Computed values

crystal  symmetry  functional  volume per atom [A^3/atom]
tetragonal PtLa2O4  #139  r2SCAN  15.1